Compound & Space group & Functional & Remark & Theoretical direct band gap [eV] & Theoretical band gap with SOC [eV] \\
\hline
CaTeO4 (calcium tellurate) & Pbcn & HSE06 & - & 4.41 & 4.42 \\
holmium stannate pyrochlore & - & HSE06 & 4f levels left out & 4.52 & 4.51 \\
BaLaAuS3 & Cmcm & HSE06 & - & 2.71 & 2.53 \\
SrGe2 (strontium digermanide) & Pnma & HSE06 & - & 1.04 & 0.77 \\